Formula  Space group  System  Method  Remark  Result  observed
ordered Ga0.6Al0.4Sb  R3m  [1-100] axis strained by +3%, remaining dimensions unchanged  DFT-PBEsol  -  energy relative to the unstrained cell 7.219 meV/atom; uniaxial stress, positive in tension 2.666 GPa  -
Ag3 Al2 Cu3  R-3m  -  vdW-DF-cx  -  density of states within about 0.2 eV of the Fermi level 0.271 states/eV per atom  -
Zr2WVN4  Cm  -  r2SCAN+rVV10  -  density of states within about 0.2 eV of the Fermi level 0.392 states/eV per atom  -
Al1 Mo2  Fm-3m  -  DFT-PBE  -  energy of formation 0.84 eV per atom  -
O7 Sc2 Ti2  C2/m  biaxially strained by +0.75% in the (010) plane  PET-OMat-S (machine-learned potential)  -  energy relative to the unstrained cell 1.011 meV/atom; mean in-plane stress, positive in tension 1.558 GPa  -
LuS  P63mc  -  DFT-PBEsol  -  density of states within about 0.2 eV of the Fermi level 1.497 states/eV per atom; mean Fermi velocity 2.020 10⁵ m/s; energy relative to the rocksalt structure 592.7 meV/atom  -
Al1 Ga1 S3  Cc  biaxially strained by +0.75% in the (001) plane  DFT-PBEsol  -  mean electron mass 0.30 electron masses  -
Bi1 Rb3  Fm-3m  pressure: 2 GPa  GW (G0W0 from PBE)  -  theoretical smallest direct gap 1.423 eV  -
TiFeGe  Ima2  -  DFT-PBE  -  largest spin moment on one atom 1.310 μB  -
Fe1 Pt1  Pm-3m  -  DFT-PBE  not the ground state  density of states within about 0.2 eV of the Fermi level 1.284 states/eV per atom; mean Fermi velocity 3.355 10⁵ m/s; spin polarisation near the Fermi level -76.42 %; largest spin moment on one atom 3.261 μB  Fe1 Pt1 (CuAuI type, P4/mmm): ordered moment 2.8 μB (for Fe, 300 K, atomically ordered)
F11 Li1 Sr1 V2  I4/m  -  DFT-r2SCAN  -  largest spin moment on one atom 1.010 μB  -
β-lithium arsenate  -  under uniaxial strain of +1.2% in the [001] direction  DFT (LDA)  -  hole mass (harmonic mean over directions) 2.857 m_e  -
AuCl (gold(I) chloride)  -  nanosheet, constrained to the AuBr lattice  DFT-HSE06  -  theoretical smallest direct gap 3.459 eV  -
As1 B1 In1 P1  Pm  -  PW91  -  theoretical band gap 0.00 eV  -
Hf3SnO8  I212121  -  MACE-MPA-0 (machine-learned potential)  -  energy relative to the C222 order -0.319 meV/atom  -
As2 Sc1 V1  R-3m  -  revPBE  -  density of states within about 0.2 eV of the Fermi level 0.935 states/eV per atom; mean Fermi velocity 2.050 10⁵ m/s; spin polarisation near the Fermi level 76.87 %; largest spin moment on one atom 1.584 μB  -
Al1 La1 S8 Ta2  Cm  -  vdW-DF  -  theoretical smallest direct gap 1.029 eV  -
Mo3 S8 Zr1  P-6m2  -  GFN1-xTB (tight binding)  doubtful: it relaxed to a cell whose proportions differ from the given one's by over 8%  theoretical band gap 0.66 eV  -
Cd1 S1 Se4 Zn4  Imm2  strained +2.4% in shear between [001] and [100]  GLLB-SC  -  theoretical smallest direct gap 2.146 eV  -
HfTaTi2Si4  Pmm2  at 6 GPa  vdW-DF-cx  -  density of states within about 0.2 eV of the Fermi level 0.542 states/eV per atom  -
Ge1 Sb1 Sc1 Te4  R3m  biaxially strained by +2% in the (0001) plane  r2SCAN+rVV10  doubtful: the gap is so narrow that the bands may be crossed or inverted  theoretical band gap 0.12 eV  -
Fe2 Mn1 Ni9  Cmmm  biaxially strained by -1.5% in the (001) plane  DFT-PBEsol  -  lattice constant a 4.870 Å; lattice constant b 14.61 Å; lattice constant c 3.556 Å; density 9.121 g/cm³; mean distance to the nearest neighbour 2.422 Å; shortest distance from Ni to its first shell of neighbours 2.417 Å  -
Al2 Bi1 La1 O6  P4_2/mcm  under uniaxial strain of +1.5% in the [100] direction  PET-OMat-S+D3(BJ) (machine-learned potential)  -  energy relative to the unstrained cell 2.191 meV/atom; uniaxial stress, positive in tension 4.256 GPa  -
Ga2 In1 N4 Sb1  P-42m  -  DFT-r2SCAN  -  density of states within about 0.2 eV of the Fermi level 0.147 states/eV per atom  -
GaN (gallium nitride)  -  constrained to the AlN lattice  B3LYP  -  theoretical band gap 4.14 eV  unstrained GaN (P63mc): band gap 3.3 eV (298 K)
monoclinic cesium dihydrogen phosphate  P2_1/m  biaxially strained by +1.5% in the (001) plane, cell otherwise fixed  DFT-PBE  -  mean electron mass 0.49 electron masses  -
hcp copper  P6_3/mmc  biaxially strained by +1% in the (0001) plane  GFN1-xTB (tight binding)  -  lowest optical phonon at the zone centre (negative if imaginary) 67.62 cm⁻¹  -
Mg2C (dimagnesium carbide)  Fm-3m  -  DFT-r2SCAN  -  volume 13.2 Å³ per atom  -
Cl6 Ru1 Ti1  -  nanosheet  RPBE  -  theoretical band gap 0.89 eV  -
Ca1 Fe1 H3  Pm-3m  -  DFT-PBEsol  -  net moment 0.21 μB per atom  -
Cd3SeTe2  I-4m2  -  r2SCAN+rVV10+SOC  -  energy of formation -0.57 eV per atom  -
Cr1 N3 Ti1 Zr1  Imm2  biaxially strained by +0.5% in the (001) plane  DFT-PBE  -  longest distance from Cr to its first shell of neighbours 2.209 Å; strain normal to the (001) plane -0.382 %  -